Simulation summary

| Formula | Space group | Case | Theory | Remark | Result | lab value |
|---|---|---|---|---|---|---|
| SiC | I212121 | - | HSE12 | - | calculated band gap 0.17 eV | SiC (6H, P63mc): band gap 3.02 eV |
| hexagonal CuNiBa2As2 | P-6m2, no. 187 | on the lattice of Ba2NiAuAs2 | PBEsol | - | magnetic moment 0.03 μB per atom | - |
| tetragonal AgPtZr | I4mm, no. 107 | - | OFR2 | - | formation energy -0.68 eV per atom | - |
| cubic Cu2YMg | Fm-3m, no. 225 | on the lattice of MgYAu2 | SCAN | - | calculated band gap 0.00 eV | - |
| cubic InNiRhLi | F-43m, no. 216 | - | r²SCAN | without LO-TO splitting | highest zone-center phonon 389 cm⁻¹ | - |
| hexagonal CuLaO2 | P63/mmc, no. 194 | +1% biaxial strain in the (0001) plane | WC | - | calculated smallest direct gap 2.388 eV | - |
| Mg2Y2Cu2AsP3 | Cm | - | HSE06 | doubtful | electron effective mass 0.49 electron masses | - |
| cubic GaTaF6 | Fm-3m, no. 225 | - | r2SCAN+SOC | doubtful | electron effective mass 3.98 electron masses | - |
| cubic WHfK2O6 | Fm-3m, no. 225 | - | PBEsol | - | Poisson's ratio (Hill average) 0.242; longitudinal speed of sound in a polycrystal 7.039 km/s; transverse speed of sound in a polycrystal 4.106 km/s; elastic Debye temperature 578.8 K | - |
| triclinic AgYNa2I5Br | P1, no. 1 | - | r2SCANh | doubtful: it includes the strain energy of another functional's geometry | energy of mixing from Na2YAgI6 and Na2YAgBr6 in the R3 structure -4.733 meV/atom | - |
| tetragonal IrRuGeSi | P4mm, no. 99 | - | PBEsol | - | lowest optical phonon at the zone centre (negative if imaginary) 52.03 cm⁻¹ | - |
| Sn3Ge8Si | P3m1 | +4.5% shear strain between [11-20] and [0001] | PBEsol | - | lowest optical phonon at the zone centre (negative if imaginary) 31.12 cm⁻¹ | - |
| rhombohedral Ba2SSe | R-3m, no. 166 | -2.4% uniaxial strain along [0001], other dimensions held | HSE06 | - | mean distance to the nearest neighbour 3.215 Å; shortest distance from Ba to its first shell of neighbours 3.197 Å; longest distance from Ba to its first shell of neighbours 3.267 Å | - |
| rhombohedral Al2B2P3Sb | R3m, no. 160 | - | BLYP | - | volume 19.1 Å³ per atom | - |
| Be4CdTe5 | I-4m2 | - | PBEsol | - | lowest optical phonon at the zone centre (negative if imaginary) 39.67 cm⁻¹; mean electronic relative permittivity 7.881; long-wavelength refractive index (mean over directions) 2.807 | - |
| monoclinic Sn5SSeTe3 | Cm, no. 8 | on the lattice of Ge5SSeTe3 | HSE06 | - | calculated band gap 0.00 eV | - |
| hexagonal CuCdLa2Si2 | P-6m2, no. 187 | - | PBEsol | - | lowest optical phonon at the zone centre (negative if imaginary) 47.41 cm⁻¹ | - |
| orthorhombic Sn5GeSi4 | Imm2, no. 44 | - | PBEsol | doubtful: the gap is so narrow that the bands may be inverted | hole mass (harmonic mean over directions) 0.058 m_e | - |
| rhombohedral Ba2STe | R-3m, no. 166 | - | DD-RSH-CAM | - | calculated band gap 2.74 eV | - |
| TaNbW8Mo2 | P-1 | - | BEEF-vdW | - | formation energy -0.07 eV per atom | - |
| cubic Mg4SrRb | F-43m, no. 216 | - | r²SCAN | - | formation energy 0.08 eV per atom | - |
| orthorhombic GaInPSb | Pmn21, no. 31 | on the lattice of InGaAsSb | AM05 | - | density of states within about 0.2 eV of the Fermi level 0.022 states/eV per atom | - |
| hexagonal Cu2InScO4 | P-6m2, no. 187 | 2 + 2 superlattice | PBEsol | - | density 5.546 g/cm³; mean distance to the nearest neighbour 1.901 Å; lattice constant a 3.256 Å; lattice constant c 22.89 Å; mean distance from Sc to its 6 nearest neighbours 2.125 Å; mean distance from In to its 6 nearest neighbours 2.172 Å | - |
| tetragonal Al3Ru2Mg | P4/mmm, no. 123 | - | MACE-MPA-0 (machine-learned potential) | - | volume 15.1 Å³ per atom | - |